DFT results

formula & space group & method & result \\
\hline
triclinic TlCu$_{2}$SnCl$_{8}$ & P$\bar{1}$ & HSE06 hybrid DFT & magnitude of the largest Cu magnetic moment within atomic spheres 0.35 μ_B \\
Na3Tl3VCl8 & R-3m & HSE06 hybrid DFT & magnitude of the largest V magnetic moment within atomic spheres 2.54 μ_B \\
monoclinic CuNb$_{2}$O$_{6}$ & P2$_{1}$/c & HSE06 hybrid DFT & magnitude of the largest Cu magnetic moment within atomic spheres 0.77 μ_B \\
CuU2Si2O10(OH)2·6H2O & P-1 & HSE06 hybrid DFT & magnitude of the largest Cu magnetic moment within atomic spheres 0.79 μ_B \\